Calculated properties

isolated neutral As–Nb atom pair, lowest electronic state located, positive if the negative end points away from Nb; scalar-relativistic r2SCAN; electric dipole moment at an internuclear distance of 0.3 Å -2.13 D; electric dipole moment at an internuclear distance of 0.35 Å 0.62 D; electric dipole moment at an internuclear distance of 0.4 Å 1.37 D; electric dipole moment at an internuclear distance of 0.45 Å 0.73 D; electric dipole moment at an internuclear distance of 0.5 Å 4.05 D; electric dipole moment at an internuclear distance of 0.6 Å 3.07 D
Hf_Mo–V_S complex in free-standing monolayer 2H-MoS$_2$; r2SCAN+rVV10 with spin–orbit coupling (remark: such values missed their lab check); charge-state transition level (+/0) referenced to the VBM -0.23 eV; charge-state transition level (+/0) under the CBM 1.96 eV; vacuum-referenced (+1/0) charge transition level -6.36 eV; charge-state transition level (0/-) referenced to the VBM 0.70 eV; charge-state transition level (0/-) under the CBM 1.03 eV; vacuum-referenced (0/-1) charge transition level -5.43 eV
gaseous Ga2(C2H7N2)2H4 (C2H7N2 has SMILES CN(C)[NH-]), from the crystal with space group Cc, 2 formula units per primitive cell; rev-vdW-DF2; dipole moment μ 0.00 D; lowest harmonic wavenumber 20 1/cm; mean bond length ⟨d(Ga–N)⟩ 2.034 Å
gas-phase ion-pair formation e⁻ + HfCp(NH2)3 → Hf(NH2)3⁺ + Cp⁻ + e⁻; ωB97M-V//ωB97X-D3(BJ) (remark: not checked against measurements); reaction threshold energy from thermochemistry at 0 K 8.38 eV
clean α-Al$_2$O$_3$(0001) surface, C atom (bonded to 3 H and C; 2.9 Å above the adsorbate-free surface's top heavy atom) of intact adsorbed AlEt3, adsorbed at an areal density of 0.73/nm²; r2SCAN ΔSCF on r2SCAN+rVV10 geometries (remark: its lab check passed, but had no case like this; at best metastable, as a reacted form is lower); E$_B$(C 1s) (adsorbate-free surface E$_{vac}$ = 0, calibrated to one experimental line) 289.71 eV
amorphous InGaZnO4 of low density (5.53 g/cm³), Zn atom (bonded to 4 O; to 5 O without the defect; 3.96 Å from the defect) at an O vacancy (charge 0; the missing O was bonded to 2 In and 2 Ga; nearest metals Ga at 1.7 Å, In at 1.8 Å, In at 2.4 Å, Ga at 2.5 Å and In at 3.3 Å); DFT (r2SCAN) (remark: such values missed their lab check; a learned potential made the glass); C_Q(⁶⁷Zn) 29.3 MHz; η (EFG) 0.53
wurtzite GaN with Be on 8.33% of the cation sites and O on 8.33% of the anion sites, stress-free, one quasi-random Ga44Be4N44O4 cell; DFT (PBEsol) (remark: not checked against measurements); κ$_⊥$ (static, perpendicular to c, fixed strain) 10.64; c-axis static dielectric constant, strain-clamped 11.66
MeNHNH2 adsorbed on bare Cu(111), coverage 1.14 per nm², intact; vdW-DF2 (remark: the same calculation in r2SCAN+rVV10 missed its lab check); ΔE$_{ads}$ (negative means binding) -0.59 eV
elementary step CCHCCHCHO* + O* → CCHCCHCO* + OH* on Ru(0001); optB88-vdW//rev-vdW-DF2 (remark: not checked against measurements); surface reaction energy ΔE, each adsorbate in its own cell 0.43 eV
monoclinic (P21/c) ZrO2 with Sc on 12.5% of the cation sites and Ta on 12.5% of the cation sites, stress-free, one quasi-random Zr24Sc4Ta4O64 cell; r2SCAN+rVV10 (remark: not checked against measurements); average high-frequency dielectric constant ε$_∞$ 4.94
amorphous In-Ga-Zn oxide (In:Ga:Zn = 1:1:2), In atom (neighbours O at 2.04, 2.11, 2.13, 2.16 and 2.21 Å; nearest metal Ga at 2.99 Å; 4.44 Å from the defect) at an O vacancy (charge +1; the missing O was bonded to 2 Ga and 1 Zn; nearest metals Ga at 1.6 Å, Ga at 2.0 Å, Zn at 2.3 Å, Zn at 3.5 Å and Ga at 3.6 Å); LAK on r2SCAN geometries (remark: a learned potential made the glass; this form is never the stable one in HSE06); integrated s spin density within the atom's PAW sphere 0.002 electrons; p component of the local spin magnetization in the PAW sphere 0.000 electrons; d-orbital spin population in the atom's PAW sphere 0.000 electrons
a regular Si-Si bond near the interface of SiO2 on Si0.5Ge0.5(001) strained to Si, 1.6 Å into the Si0.5Ge0.5 from interface 1, total charge 0, reaction: Si-Si + H2 → Si-H + H-Si; r2SCAN+rVV10 (remark: one path at one site in one model; the reactants have a lower arrangement; not checked against measurements); E$_a$,fwd 1.53 eV; reaction energy ΔE$_r$ (E$_{FS}$ − E$_{IS}$) -0.01 eV